DFT-r2SCAN gives neutral V_Ti in Cu2TiSb (No. 123) (32-atom host supercell, chemical potentials taken from the elemental phases) an E_form of 1.4 eV.
r2SCAN+rVV10 predicts that neutral Se_Pt in PtTiS2Se2 (No. 6) (24-atom host supercell, chemical potentials taken from the elemental phases) has an E_form of 2.1 eV.
optB86b-vdW gives neutral Ca_i in PtRuCaSi2 (No. 119) (25-atom host supercell, chemical potentials taken from the elemental phases) (remark: doubtful: it includes the strain energy of another functional's geometry) an E_form of 4.9 eV.
SevenNet-l3i5 (machine-learned potential) gives neutral V_Ba (site 1 of 2) in Sn2TaBa3O9 (No. 123) (30-atom host supercell, chemical potentials taken from the elemental phases) an E_form of 3.6 eV.
DFT-PBEsol gives neutral H_i in SrGe2O5 (No. 2) (48-atom host supercell, chemical potentials taken from the elemental phases) an E_form of 1.1 eV.
TPSS predicts that neutral Na_i in sodium zinc antimonide (No. 129) (in-plane strain: -1.5% biaxial, plane: (001), cell size: 24 atoms, μ_i = μ_i(pure element)) (remark: doubtful: it includes the strain energy of another functional's geometry) has an E_form of 1.3 eV.
r2SCAN+rVV10 predicts that a neutral H interstitial in MnRu2As (P4/mmm) (32-atom cell, from the pure elements) (remark: doubtful: it includes the strain energy of another functional's geometry) has an E_form of 0.6 eV.
DFT-r2SCAN gives neutral Ir_Si (next to 3 Ir) in Ir2Ca3Si4 (No. 12) (27-atom host supercell, chemical potentials taken from the elemental phases) an E_form of 1.9 eV.